Computed values

| Compound | Symmetry | System | Functional | Result |
|---|---|---|---|---|
| As3 Mo1 Ta1 | C2/m | under uniaxial strain of -1% in the [100] direction | PBE | unit-cell parameter a 13.36 Å; cell parameter along the b axis 3.358 Å; c lattice constant 9.731 Å; ρ_calc 9.129 g/cm^3; avg. NN distance rNN 2.560 Å; smallest first-neighbour distance of molybdenum 2.530 Å |
| Al1 As1 Ga1 N1 | P3m1 | -3% (0001) biaxial strain | PBE+D3 | V/N 16.0 Å3/atom |